First-principles data

We ran HISS+SOC on Ga2AlAs3(010) (Cc) (6.9 Å film) and found that its ionization potential is 5.8 eV.

When the Cu_Ni defect in Li2NiO6I (R3) (1 in 4) is calculated with r²SCAN+rVV10 (remark: doubtful: it includes the strain energy of another functional's geometry), the energy of substitution is 0.5 eV.